Calculated properties

C3H10NI (space group P21/m) by r²SCAN+rVV10 => mean Bader basin volume (C) 9.4 Å³, mean Bader basin volume (H) 5.9 Å³, mean Bader basin volume (N) 9.0 Å³, mean Bader basin volume (I) 54.0 Å³
Ba3SbO (space group Cmcm) by r²SCAN+rVV10 => mean Bader basin volume (Ba) 36.8 Å³, mean Bader basin volume (Sb) 57.9 Å³, mean Bader basin volume (O) 18.3 Å³
Ag2Cr3TaS8 (space group P2/m) by r2SCAN => mean Bader basin volume (Ag) 18.5 Å³, mean Bader basin volume (Cr) 9.5 Å³, mean Bader basin volume (Ta) 11.8 Å³, mean Bader basin volume (S) 23.9 Å³
La2NiGa7 (space group I41md) by r2SCAN => mean Bader basin volume (La) 22.6 Å³, mean Bader basin volume (Ni) 16.4 Å³, mean Bader basin volume (Ga) 19.0 Å³
Rb2AuTaS4 (space group Fddd) by r²SCAN+rVV10 => mean Bader basin volume (Rb) 29.3 Å³, mean Bader basin volume (Au) 25.0 Å³, mean Bader basin volume (Ta) 14.0 Å³, mean Bader basin volume (S) 32.6 Å³
Hg2Sb3I (space group C2/c) by r²SCAN+rVV10 => mean Bader basin volume (Hg) 28.6 Å³, mean Bader basin volume (Sb) 31.5 Å³, mean Bader basin volume (I) 43.5 Å³
Ba2YS3 (space group P-3m1) by r²SCAN+rVV10 => mean Bader basin volume (Ba) 26.8 Å³, mean Bader basin volume (Y) 16.2 Å³, mean Bader basin volume (S) 32.1 Å³
ScTiCoRh (space group P4mm) by r2SCAN => mean Bader basin volume (Sc) 10.4 Å³, mean Bader basin volume (Ti) 9.8 Å³, mean Bader basin volume (Co) 18.4 Å³, mean Bader basin volume (Rh) 21.8 Å³